DFT results

BiTiHf (I4/mmm) | r2SCAN meta-GGA | magnetic moment: 0.00 μB per atom
EuLiF3 (R-3c) | r2SCAN meta-GGA | magnetic moment: 1.40 μB per atom
CdRb4I6 (Im-3m) | r2SCAN+rVV10 | magnetic moment: 0.00 μB per atom
InIr2Er (Fm-3m) | r2SCAN meta-GGA (remark: 4f moments left out) | magnetic moment: 0.00 μB per atom
LaPb2ClF6 (R3m) | r2SCANh | magnetic moment: 0.00 μB per atom
SnZnLa (P63mc) | r2SCAN meta-GGA | magnetic moment: 0.00 μB per atom
TcSc2O5 (P42/m) | r2SCAN meta-GGA | magnetic moment: 0.00 μB per atom
PdLi6Br6Cl2 (I4/mmm) | r2SCAN meta-GGA | magnetic moment: 0.00 μB per atom
AgTlSe (P21/m) | optB86b-vdW | magnetic moment: 0.00 μB per atom
Fe2Li7O2Cl9 (Immm) | r2SCAN+U+rVV10 | magnetic moment: 0.00 μB per atom
Ga6Fe6Lu (Immm) | r2SCAN meta-GGA | magnetic moment: 1.00 μB per atom
TlAsS2 (P21/c) | r2SCAN meta-GGA | magnetic moment: 0.00 μB per atom
Ag2PtGd6 (P-62m) | r2SCAN meta-GGA | magnetic moment: 5.49 μB per atom
tetragonal NbYO4 | r2SCAN+rVV10 | magnetic moment: 0.00 μB per atom
Eu4As2O (I4/mmm) | r2SCAN meta-GGA | magnetic moment: 4.00 μB per atom
Ni4MnTh (Pmma) | r2SCAN meta-GGA | magnetic moment: 0.78 μB per atom
CuTlLi2O3 (P3m1) | r2SCAN meta-GGA | magnetic moment: 0.00 μB per atom
Pt3Pu2Si5 (Ibam) | r2SCAN meta-GGA | magnetic moment: 0.00 μB per atom
Ag2RbAsO4 (I-42m) | HSE06 hybrid DFT | magnetic moment: 0.00 μB per atom
VOBr2 (Immm) | r2SCAN+rVV10 | magnetic moment: 0.00 μB per atom
PdNi (P4/mmm) | r2SCAN meta-GGA | magnetic moment: 0.50 μB per atom
NiAgCl4 (P2/m) | r2SCAN+U | magnetic moment: 0.00 μB per atom
tetragonal KN3 (I4/mcm) | HSE06 hybrid DFT | magnetic moment: 0.00 μB per atom
KNbF6 (P-31c) | r2SCAN meta-GGA | magnetic moment: 0.00 μB per atom
La8Sb3I8 (P-3m1) | r2SCAN meta-GGA | magnetic moment: 0.10 μB per atom
NaAgN2O4 (C2/m) | r2SCAN meta-GGA | magnetic moment: 0.00 μB per atom
CdYbSi (P63/mmc) | r2SCAN meta-GGA | magnetic moment: 0.00 μB per atom
VMgRbO4 (P63) | r2SCAN meta-GGA | magnetic moment: 0.00 μB per atom
perovskite ZrBaS3 | r2SCAN+rVV10 | magnetic moment: 0.00 μB per atom
CuMn4O8 (Cm) | r2SCAN meta-GGA | magnetic moment: 0.00 μB per atom
La2Ti3O9 (P4/mmm) | r2SCAN meta-GGA | magnetic moment: 0.00 μB per atom
PdTl2Cl6 (Fm-3m) | DFT (PBE) | magnetic moment: 0.00 μB per atom